Simulation summary

[optB88-vdW//rev-vdW-DF2] dissociation of adsorbed HCHO into adsorbed CH₂ and O on PF₃-precovered Ir(111) (2.9 PF₃ per nm²), surface cell area 1.03 nm² (remark: the same calculation in rev-vdW-DF2 missed its lab check on clean surfaces' barriers): activation barrier from the adsorbed reactant = 1.00 eV, energy of the transition state less that on the clean surface, both relative to the gas = 0.01 eV
[optB88-vdW//rev-vdW-DF2] the reaction Ru(C6H6)(chd)* → Ru(C6H6)* + chd* on Ru(10-11), chd: 1,3-cyclohexadiene (remark: the same calculation in rev-vdW-DF2 missed its lab check; the path may rise further; only an estimate, as no saddle converged): activation barrier from the adsorbed reactant = 1.28 eV, energy of the transition state relative to the gas-phase reactant = -0.61 eV
[r²SCAN+rVV10//rev-vdW-DF2] decomposition of adsorbed Rh(CH₂CHCH₂)₃ to adsorbed Rh(CH₂CHCH₂)₂ and adsorbed CH₂CHCH₂ on Rh(211) with 7.9 preadsorbed O atoms per nm², surface cell area 1.78 nm² (remark: the same calculation in rev-vdW-DF2 missed its lab check on clean surfaces' barriers; the slab's lower magnetic state isn't used): activation barrier from the adsorbed reactant = 0.31 eV, energy of the transition state relative to the gas-phase reactant = -2.21 eV
[rev-vdW-DF2] H₂O₂(ads) → 2 OH(ads) on Mo(110) with 8.9 preadsorbed Cl atoms per nm², surface cell area 1.12 nm² (remark: this method missed its lab check on clean surfaces' barriers; an adsorbed state may be short-lived; only a state on top of the layer, and a chemisorbed one may have been missed; the barrier may be too high, as the path starts above the reactants' lowest state; the layer rearranges into a higher form than its reference, and a lower one may exist; the saddle is mainly another motion than the bond's breaking): activation barrier from the adsorbed reactant = 0.91 eV